RaPb2O2Te in P21/m / r2SCAN+rVV10 shifted to the HSE06 gap / refractive index at 589 nm (along b) 2.74 / refractive index at 589 nm (perpendicular to the bc plane) 2.96 / refractive index at 589 nm (along c) 3.16
BaBiO<sub>2</sub>I in Cmcm, #63 / r2SCAN shifted to the HSE06 gap + spin-orbit coupling / refractive index at 589 nm (along a) 2.20 / refractive index at 589 nm (along b) 2.11 / refractive index at 589 nm (along c) 2.25
Pa2N3Cl in C2/m / r2SCAN+rVV10 shifted to the HSE06 gap / refractive index at 589 nm (along a) 2.60 / refractive index at 589 nm (along c) 2.91 / refractive index at 589 nm (along b) 2.92
Cs<sub>4</sub>NaCuO<sub>2</sub>Se in P4/mmm, #123 / r2SCAN+rVV10 shifted to the HSE06 gap / refractive index at 589 nm (across c) 1.93 / refractive index at 589 nm (along c) 1.94
MoTiSr2O6 in #12 / r2SCAN+U shifted to the HSE06 gap / refractive index at 589 nm (at 8° from c) 2.59 / refractive index at 589 nm (along b) 2.66 / refractive index at 589 nm (nearly perpendicular to the bc plane) 2.86
UCs2Se3 in #63 / r2SCAN+rVV10 shifted to the HSE06 gap / refractive index at 589 nm (along a) 2.00 / refractive index at 589 nm (along b) 2.08 / refractive index at 589 nm (along c) 2.14
CsSc(CO<sub>3</sub>)<sub>2</sub> in C2/c, #15 / r2SCAN shifted to the HSE06 gap / refractive index at 589 nm (at 32° from c) 1.63 / refractive index at 589 nm (along b) 1.69 / refractive index at 589 nm (at 55° from a) 1.74
DyYO<sub>2</sub>(CN<sub>2</sub>) in P3m1, #156 / r2SCAN shifted to the HSE06 gap / refractive index at 589 nm (across c) 1.86 / refractive index at 589 nm (along c) 2.21
CaSnWO<sub>6</sub> in P-31c, #163 / r2SCAN shifted to the HSE06 gap / refractive index at 589 nm (across c) 2.14 / refractive index at 589 nm (along c) 2.00
C<sub>10</sub>H<sub>11</sub>Cl<sub>5</sub>N<sub>2</sub>Re in P2<sub>1</sub>/m, #11 / r2SCAN+rVV10 shifted to the HSE06 gap / refractive index at 589 nm (along b) 1.77 / refractive index at 589 nm (at 43° from c) 1.94 / refractive index at 589 nm (at 30° from a) 1.96
C10H16Br2N2O2S in P-1 / r2SCAN+rVV10 shifted to the HSE06 gap / refractive index at 589 nm (at 40° from b) 1.74 / refractive index at 589 nm (at 35° from a) 1.75 / refractive index at 589 nm (at 3° from c) 1.85
Bi<sub>3</sub>Mn<sub>2</sub>O<sub>7</sub> in P2<sub>1</sub>, #4 / r2SCAN+U shifted to the HSE06 gap / refractive index at 589 nm (nearly perpendicular to the ab plane) 2.39 / refractive index at 589 nm (at 10° from a) 2.57 / refractive index at 589 nm (along b) 2.57
Na<sub>2</sub>CuCl<sub>4</sub> in C2/m, #12 / r2SCAN shifted to the HSE06 gap / refractive index at 589 nm (at 43° from c) 1.59 / refractive index at 589 nm (along b) 1.75 / refractive index at 589 nm (at 44° from a) 1.77
Cu<sub>2</sub>SiO<sub>3</sub> in Imm2, #44 / r2SCAN shifted to the HSE06 gap / refractive index at 589 nm (along a) 2.11 / refractive index at 589 nm (along b) 2.00 / refractive index at 589 nm (along c) 2.15
Ti<sub>3</sub>TaO<sub>8</sub> in P1, #1 / r2SCAN+U shifted to the HSE06 gap / refractive index at 589 nm (at 46° from c) 2.09 / refractive index at 589 nm (at 45° from b) 2.28 / refractive index at 589 nm (at 45° from c) 2.37
CsCN3O6 in P21/c / r2SCAN shifted to the HSE06 gap / refractive index at 589 nm (nearly perpendicular to the ab plane) 1.75 / refractive index at 589 nm (along b) 1.82 / refractive index at 589 nm (at 7° from a) 1.99
Er<sub>2</sub>Te<sub>5</sub>O<sub>13</sub> in P-1, #2 / r2SCAN+rVV10 shifted to the HSE06 gap / refractive index at 589 nm (at 41° from c) 2.12 / refractive index at 589 nm (at 18° from b) 2.14 / refractive index at 589 nm (at 38° from a) 2.18
BaMnS<sub>2</sub> in P4/nmm, #129 / r2SCAN+rVV10 shifted to the HSE06 gap / refractive index at 589 nm (across c) 2.69 / refractive index at 589 nm (along c) 2.52
PbCuCmSe<sub>3</sub> in Cmcm, #63 / r2SCAN+rVV10 shifted to the HSE06 gap / refractive index at 589 nm (along a) 3.86 / refractive index at 589 nm (along b) 3.57 / refractive index at 589 nm (along c) 3.52
DyNbO4 in C2/c / r2SCAN shifted to the HSE06 gap / refractive index at 589 nm (along b) 2.09 / refractive index at 589 nm (nearly perpendicular to the bc plane) 2.13 / refractive index at 589 nm (at 8° from c) 2.21
Ca<sub>3</sub>Cu<sub>2</sub>O<sub>5</sub> in Immm, #71 / r2SCAN shifted to the HSE06 gap / refractive index at 589 nm (along a) 1.92 / refractive index at 589 nm (along b) 2.86 / refractive index at 589 nm (along c) 2.33
HfTiO4 in I-4m2 / r2SCAN shifted to the HSE06 gap / refractive index at 589 nm (across c) 2.21 / refractive index at 589 nm (along c) 2.12 [experiment: HfTiO4 (orthorhombic, Pbcn): refractive index 2.08 (film, at 550 nm, as deposited, XPS Hf:Ti 0.48:0.52), refractive index 2.2 (film, at 550 nm, annealed, XPS Hf:Ti 0.38:0.62)]
Li<sub>6</sub>AmO<sub>6</sub> in R-3m, #166 / r2SCAN shifted to the HSE06 gap / refractive index at 589 nm (across c) 2.00 / refractive index at 589 nm (along c) 1.87
SrZnOTe in Cmc2<sub>1</sub>, #36 / r2SCAN shifted to the HSE06 gap / refractive index at 589 nm (along a) 2.56 / refractive index at 589 nm (along b) 2.36 / refractive index at 589 nm (along c) 2.36
Ca<sub>3</sub>Fe<sub>4</sub>V<sub>6</sub>O<sub>24</sub> in P-1, #2 / r2SCAN+U shifted to the HSE06 gap / refractive index at 589 nm (at 52° from a) 2.12 / refractive index at 589 nm (at 23° from c) 2.16 / refractive index at 589 nm (at 30° from b) 2.18
ordered CsSnI<sub>0.5</sub>Cl<sub>2.5</sub> in Amm2, #38 / r2SCAN+rVV10 shifted to the HSE06 gap / refractive index at 589 nm (along a) 2.41 / refractive index at 589 nm (along b) 2.83 / refractive index at 589 nm (along c) 2.21
BaNd<sub>2</sub>CoO<sub>5</sub> in Immm, #71 / r2SCAN+U shifted to the HSE06 gap / refractive index at 589 nm (along a) 2.12 / refractive index at 589 nm (along b) 2.09 / refractive index at 589 nm (along c) 2.12
Lu<sub>3</sub>TaO<sub>7</sub> in P-1, #2 / r2SCAN shifted to the HSE06 gap / refractive index at 589 nm (at 27° from c) 2.03 / refractive index at 589 nm (at 39° from a) 2.04 / refractive index at 589 nm (at 26° from b) 2.09
FrRh<sub>5</sub>S<sub>8</sub> in C2/m, #12 / r2SCAN shifted to the HSE06 gap / refractive index at 589 nm (at 19° from c) 4.14 / refractive index at 589 nm (at 35° from a) 4.65 / refractive index at 589 nm (along b) 5.95
Na<sub>2</sub>V<sub>3</sub>O<sub>7</sub> in P-3, #147 / r2SCAN+U shifted to the HSE06 gap / refractive index at 589 nm (across c) 1.94 / refractive index at 589 nm (along c) 1.86
MgIn<sub>2</sub>F<sub>4</sub> in I4/mmm, #139 / r2SCAN shifted to the HSE06 gap / refractive index at 589 nm (across c) 2.16 / refractive index at 589 nm (along c) 2.09
C<sub>8</sub>H<sub>12</sub>FN<sub>7</sub>O<sub>3</sub> in P-1, #2 / r2SCAN+rVV10 shifted to the HSE06 gap / refractive index at 589 nm (at 48° from c) 1.48 / refractive index at 589 nm (at 51° from c) 1.92 / refractive index at 589 nm (at 28° from b) 1.98